First-principles data

formula  space group  method  modulus of elasticity in shear [GPa]  modulus of elasticity [GPa]
K2GeP2  Ibam  r2SCAN+rVV10  13  33
NaCd$_{4}$O$_{5}$  Immm  r2SCAN+rVV10  49  130
Pr$_{4}$CoNi  Pmc2$_{1}$  r²SCAN  17  46
Sr3Ir2O7  P2/c  r²SCAN  53  143
orthorhombic Cu$_{3}$Ge  -  r²SCAN  52  139
CsAsCl4  P21  r²SCAN  3  8
MnCo$_{4}$Ga$_{5}$  P4/mmm  r²SCAN  75  194
LiYW$_{2}$O$_{8}$  P2/c  r²SCAN  38  100